First-principles data

We ran r2SCAN+rVV10 on a 3-atom Re cluster on bare Ge(100), with buckled dimers (p(2×2)) (lowest form found, including any reaction with the surface) (remark: may include a change of the surface itself; an atom lies within the surface; the lowest form lies wholly beneath the top layer; it reacts with the surface, and a lower structure may well be missing) and found that its smallest Re-Re separation within the cluster is 2.48 Å, its min. distance to a surface germanium atom is 2.44 Å, its Bader charge transfer from the cluster to the support (positive when the cluster loses electrons) is -0.08 e, its cluster net spin magnetic moment from Hirshfeld analysis is 0.6 μ_B and its adhesion energy relative to the free cluster frozen in its supported geometry (positive = bound) is 14.84 eV.

We ran r2SCAN meta-GGA on an Au interstitial (Auᵢ) in zinc blende GaP [F4̄3m, cubic] and found that its nearest-neighbour Au–P distance, charge state +1 is 2.34 Å, its nearest-neighbour Au–P distance, charge state 0 is 2.27 Å and its nearest-neighbour Au–P distance, charge state -1 is 2.27 Å.

We ran PW6B95-D3(BJ)//ωB97X-D3(BJ) on the gas-phase protolysis MoO2(acac)2 + CH3CH(CH3)OH → MoO2(CH3CH(CH3)O)(acac) + Hacac (Hacac: acetylacetone (enol), acac: acetylacetonate) (remark: the same calculation in ωB97M-V missed its lab check on activation energies; the saddle lies below the separated products) and found that its 298 K activation enthalpy for the singlet channel measured from the separated-reactant asymptote is -13.7 kJ/mol.

When the ligand transfer Cl* + Zn(C2H5)2 → C2H5* + ZnCl(C2H5), which hands C2H5 to a top Mg atom (originally bonded to 5 Cl) on (101̄4) MgCl₂ (simulation cell with a 1.56 nm² cross-section parallel to the surface) is calculated with HSE06-D3(BJ)//r2SCAN+rVV10 (remark: r2SCAN+rVV10 missed its lab check on barriers; a lower path may exist; the product has a lower form; the saddle may be that of another motion), the overall barrier height with desorption, max(E_j − E_i) for state j after state i is 2.14 eV.

We ran r2SCAN meta-GGA on a Zn atom (bonded to 5 O; 3.00 Å from the defect) at an O vacancy with one H 2.7 Å away (charge -1; as H on metal; the missing O was bonded to 1 In and 3 Zn; the metals nearest to the vacant site are In at 1.4 Å, Zn at 2.2 Å, Zn at 2.4 Å, Zn at 3.0 Å and In at 3.2 Å) in amorphous InGaZnO₄ (remark: not checked against measurements; a learned potential made the glass; metals trap two of the electrons, and in HSE06 such forms are almost never as stable as charge +1; includes a lasting rearrangement of the glass; without the cell's charged background, about 0.2 eV higher per unit of positive charge; with the core hole its sign may differ) and found that its initial-state ΔBE(Zn 1s) vs. the Zn mean in the defect-free film is 0.47 eV and its initial-state contribution to the Zn 1s binding energy shift, referenced to the same atom with no defect present is 0.41 eV.

When a Zn–Zn defect pair (Zn_{Al}–Zn_{Al}) in wurtzite AlN (charge 0, spin 1, about Cs symmetry, nucleus: Al with 4 N at 1.87 to 1.90 Å, 4.38 Å from the atom with the most spin, mean of 2 alike) is calculated with HSE06 hybrid DFT (remark: sensitive to the k-mesh; the isotropic part lacks core polarization), the ²⁷Al isotropic hyperfine coupling constant is -12.3 MHz and the ²⁷Al dipolar hyperfine coupling b (A_∥ = a_iso + 2b) is 0.56 MHz.

When Cd-doped GaAlAs₂ (P-4m2, 3.12% of Al sites substituted, 3.4×10²⁰ cm⁻³) (ordered-alloy model without spin-orbit coupling, periodic arrangement of neutral dopant atoms, undoped bulk r2SCAN cell dimensions) is calculated with LAK on r2SCAN geometries (remark: not checked against measurements), the E_c(Γ) − E_CBM in the undoped host is 0.144 eV, the change in Γ-valley energy upon doping, measured from the conduction band edge is -0.006 eV, the energy of the conduction valley at 0.94 of the way from Γ to M relative to the band edge in the undoped host is 0.248 eV and the variation with doping of E_c − E_CBM for the valley at 0.94 of the way from Γ to M is 0.011 eV.

We ran optB88-vdW//rev-vdW-DF2 on Mo(PF₃)₆ on PF₃/Mo(110) at a precoverage of 1.7 PF₃/nm² (1.75 nm² of surface per periodic cell) (remark: the same calculation in rev-vdW-DF2 missed its lab check on clean surfaces) and found that its surface binding energy of the adsorbate, E_b (negative if bound) is -0.93 eV and its change in adsorbate binding energy from the clean surface (positive = weakened, negative = strengthened) is -0.28 eV.

We ran r2SCAN meta-GGA on a Ga interstitial (Gaᵢ) in trigonal V₂N [P3̄1m, trigonal] (remark: not checked against measurements) and found that its E_sol(Ga) vs. bulk Ga is 4.98 eV.

We ran r2SCAN ΔSCF on HSE06 geometries on a Hf atom (bonded to 6 O at 1.90 to 2.79 Å; 2.4 Å from the defect's centre; 0.9 Å into the monoclinic HfO2 from the interface) at an O vacancy (charge +2; 2.5 Å into the monoclinic HfO2 from the interface) in a stack of monoclinic HfO2(001) on amorphous SiO2 (remark: atoms' shifts narrowly missed their lab check; one small model of the interface; the frozen core made Hf's shifts 21% too large in test molecules) and found that its ΔBE of Hf 4f (reference: mean line inside monoclinic HfO₂, defect absent) is 0.71 eV.

We ran rev-vdW-DF2 on the band of the torsion of NH2 bonded to Hf (2 modes per cell) at the reacting site after the step N-H* + N-Hf(NH2)3* → (N)2Hf(NH2)2* + NH3 (earlier: HfCl4 binds at N-H and loses Cl as HCl, then NH3 replaces the grafted group's Cl with NH2, releasing HCl (three times)) on β-Si₃N₄(0001) with 6.0 NH₂/nm² and 6.0 NH/nm² (cell covering 1.5 square nanometres) (remark: such values missed their lab check in r2SCAN+rVV10; the product may have lower forms; less sure, as it couples to atoms that were held) and found that its intensity-weighted band center in the harmonic approximation is 410 cm⁻¹.

When a surface Hf atom (bonded to 6 O, and to S of the adsorbate; 1.1 Å below the adsorbate-free surface's top heavy atom) beside intact adsorbed BuSH on bare, unpassivated (1̄11) surface of the monoclinic polymorph of HfO₂ (adsorption density 0.76 nm⁻²) is calculated with r2SCAN+rVV10, the shortest Hf–O bond length is 2.08 Å, the longest Hf–O bond is 2.28 Å and the hafnium–sulfur bond distance to the adsorbate is 2.78 Å.

When substitutional Mn on the Si site (Mn_{Si}) in 3C-SiC [F4̄3m, cubic] (3C polytype, charge +1, spin 1, about Td symmetry, nucleus: Si with 4 C at 1.88 to 1.89 Å, 5.34 Å from the atom with the most spin, mean of 12 alike) is calculated with DD-PBE0 on HSE06 geometries (remark: may be spin-contaminated; the isotropic part lacks core polarization), the ²⁹Si isotropic hyperfine coupling constant is -0.61 MHz and the anisotropic ²⁹Si hyperfine constant b (A∥ = a + 2b) is -0.10 MHz.

When the reaction WCl5 → WCl4* + Cl* (dissociative adsorption) on bare Cu(100) (1.01 nm² cell) is calculated with transition-state theory on r2SCAN+rVV10 (remark: this method missed its lab check on barriers), the base-10 logarithm of the rate constant (s⁻¹) at 100 °C, with the adsorbed state as the initial state is 10.5, the base-10 logarithm of the rate constant (s⁻¹) at 200 °C, with the adsorbed state as the initial state is 11.0, the base-10 logarithm of the rate constant (s⁻¹) at 300 °C, with the adsorbed state as the initial state is 11.4 and the base-10 logarithm of the rate constant (s⁻¹) at 400 °C, with the adsorbed state as the initial state is 11.6.

We ran PBEsol ΔSCF on r2SCAN geometries on a vacancy–Ta defect pair (Va_{O}–Ta_{Hf}) in ordered Hf₀.₅Zr₀.₅O₂ [Pc, monoclinic] (polar orthorhombic phase, Hf and Zr in alternate (001) planes, charge +3, on the O site with 2 Hf at 2.13 to 2.25 Å and 2 Zr at 2.13 to 2.26 Å, atom: O with 1 Ta at 1.90 Å, 1 Hf at 2.28 Å and 1 Zr at 2.28 Å, 1.9 Å from the defect) (remark: such values missed their lab check) and found that its O 1s BE shift referenced to the same crystallographic site in the pristine host is 0.99 eV and its O 1s BE shift referenced to the mean over O sites in the pristine host is 0.77 eV.

When the gas-phase dissociative ionization e⁻ + Y(iPr-fmd)3 → Y(iPr-fmd)2⁺ + iPr-fmd + 2 e⁻ (iPr-fmd: N,N'-diisopropylformamidinato) is calculated with PBE0-D3(BJ)//ωB97X-D3(BJ) (remark: not checked against measurements), the thermochemical threshold E_th(0 K) is 9.08 eV.

We ran r2SCAN meta-GGA on an O atom (bonded to 2 In and 2 Ga; 3.94 Å from the defect) at interstitial H (charge -1; as H on metal; nearest metals Ga at 1.7 Å, Ga at 1.9 Å, Ga at 2.8 Å, Ga at 2.9 Å and In at 3.3 Å) in amorphous mixed oxide of indium, gallium and zinc in the atomic proportions 3:2:1 (remark: such values missed their lab check; a learned potential made the glass; usually not the lowest form at this charge) and found that its oxygen-17 quadrupolar coupling C_Q is 1.11 MHz and its η_Q is 0.26.

When gaseous Al(acac)2 (name: bis(acetylacetonato)aluminium) is calculated with G0W0@ωB97X-D3(BJ)//ωB97X-D3(BJ) (remark: not checked against measurements), the E_B of occupied level 31 (numbered from the HOMO, degenerate levels grouped) is 17.3 eV, the E_B of occupied level 32 (numbered from the HOMO, degenerate levels grouped) is 17.9 eV, the E_B of occupied level 33 (numbered from the HOMO, degenerate levels grouped) is 18.3 eV, the E_B of occupied level 34 (numbered from the HOMO, degenerate levels grouped) is 18.7 eV, the E_B of occupied level 35 (numbered from the HOMO, degenerate levels grouped) is 19.6 eV and the E_B of occupied level 36 (numbered from the HOMO, degenerate levels grouped) is 20.4 eV.

We ran r2SCAN+rVV10 on a bilayer of H-MoSeTe (Se-Mo-Te from the bottom) on H-MoSeTe (Te-Mo-Se from the bottom) with its upper layer shifted 5/6 of the cell's long diagonal from AbA AcA stacking (sites lettered from the bottom, anions in capitals, AbA BaB is at 1/3) (remark: not checked against measurements) and found that its energy relative to AbA BaB stacking is 53.16 meV per unit cell and its interlayer distance between facing atomic planes is 3.557 Å.

We ran rev-vdW-DF2//r2SCAN+rVV10 on the reaction TiCl4 → TiCl3* + Cl* (dissociative adsorption) on uncovered Re(0001) surface (cell cross-section 1.05 nm² parallel to the surface) (remark: r2SCAN+rVV10 missed its lab check on barriers; a higher saddle may lie on the way; other bonds change too; the saddle covers only a later part of the step) and found that its surface reaction barrier from the adsorbed reactant, E_act is 0.37 eV and its apparent barrier referenced to separated reactants is -2.30 eV.

When the pre-reactive complex for the protonolysis reaction ScBr₃ + H₂O₂ → Sc(OOH)Br₂ + HBr in the gas phase (in the singlet electronic state) is calculated with PBE0-D3(BJ)//ωB97X-D3(BJ) (remark: not checked against measurements), the enthalpy relative to the separated reactants at 298 K is -113.1 kJ/mol.

When wz-GaN:Zn,Hf with 8.33% Zn and 8.33% Hf as percentages of all cation sites ((0001) growth plane, +2% biaxial strain, disorder represented by a single quasi-random Ga₄₀Zn₄Hf₄N₄₈ supercell) is calculated with DFT (PBEsol) (remark: not checked against measurements), the open-circuit longitudinal sound velocity along the c axis is 6.86 km s⁻¹.

We ran ωB97M-V//r2SCAN+rVV10 on the etch step PF3(g) → F (on 1 Ti) + PF2 (on 1 O and 1 Ti) (PF3 breaking its P-F bond) on bare tetragonal SrTiO3(001), TiO2-ended (1.21 nm² cell) (remark: not checked against measurements) and found that its forward activation barrier starting from the adsorbed reactant is 0.03 eV, its energy of the TS referenced to the separated reactants is -0.62 eV, its reverse barrier is 1.63 eV and its overall activation energy, taken as the largest climb from any state to a later one is 0.03 eV.

We ran LAK on r2SCAN geometries on an O atom (bonded to 4 Ga; 3.46 Å from the defect) at interstitial H (charge -1; as H on metal; nearest metals Ga at 1.6 Å, Ga at 1.8 Å, Ga at 2.8 Å, Ga at 2.9 Å and Ga at 3.0 Å) in amorphous Ga₂O₃ (remark: such values missed their lab check; a learned potential made the glass; usually not the lowest form at this charge) and found that its oxygen-17 quadrupolar coupling C_Q is 3.12 MHz.